DFT results

- wurtzite GaN, $\mathrm{Pb_{Ga}}$ defect, 0 charge state, S = 1/2, near-C3v symmetry: PBEsol on HSE06 geometries spin population summed over all Ga atoms 0.06 electrons, spin population summed over all N atoms 0.76 electrons, spin population summed over all Pb atoms 0.18 electrons
- beta-Ga2O3 (C2/m), N on O's site next to Zn on Ga's site, charge +3, spin 1/2, on the Ga site with 4 O at a mean 1.84 Å and the O site with 3 Ga at a mean 1.91 Å, about Cs symmetry: PBEsol on HSE06 geometries spin population summed over all Ga atoms 0.04 electrons, spin population summed over all N atoms 0.58 electrons, spin population summed over all O atoms 0.35 electrons, spin population summed over all Zn atoms 0.03 electrons
- monoclinic indium gallium zinc oxide InGaZnO$_{4}$ (P2/m, monoclinic), ($\mathrm{Hf_{In}}$ + $\mathrm{Zn_{Ga}}$) complex, +1 charge state, spin state 1/2, on the indium site having 6 bonds to oxygen averaging 2.19 Å, symmetry close to Cs, gallium and zinc arranged in rows: PBEsol on HSE06 geometries (remark: not a gapped ground state in this method) spin population summed over all Ga atoms -0.01 electrons, spin population summed over all Hf atoms 0.00 electrons, spin population summed over all In atoms 0.00 electrons, spin population summed over all O atoms 0.91 electrons, spin population summed over all Zn atoms 0.10 electrons
- zincblende GaP, ($\mathrm{Si_{Ga}}$ + $\mathrm{v_{P}}$) complex, charge state -1, total spin 1/2, approximate point group C1: HSE06 (remark: a lower, rearranged state exists) spin population summed over all Ga atoms 0.60 electrons, spin population summed over all P atoms 0.36 electrons, spin population summed over all Si atoms 0.05 electrons